MoCl5 adsorbed on freestanding graphene (associative (non-dissociative) adsorption at 0.77 nm⁻²) was studied in r²SCAN+rVV10, where its shortest nonbonded distance from adsorbate Cl to surface C equals 3.46 Å and its largest change in Mo-Cl bond length on adsorption equals 0.058 Å.